DFT results

At the r2SCAN ΔSCF level, a Zn atom (neighbours O at 1.90, 1.91, 1.92 and 2.21 Å; nearest metal Zn at 2.91 Å) in amorphous InGaZnO4 of low density (4.75 g/cm³) (defect-free, quenched sample 2) (remark: not checked against measurements; a learned potential made the glass) shows a core-level Zn 2p binding-energy shift (relative to its element's mean in the defect-free film) of -0.21 eV.